DFT results

Ti8Nb (I4/mmm), (001) surface, 8.0 Å film
functional: r2SCAN
surface energy: 1.81 J/m²

Ga4B3P7 (Cm, no. 8), neutral phosphorus monovacancy (site 2 of 7), 42 atoms per supercell
functional: r2SCAN+D3(BJ)
M_tot per cell: 1 μB
maximum local spin moment: 0.243 μB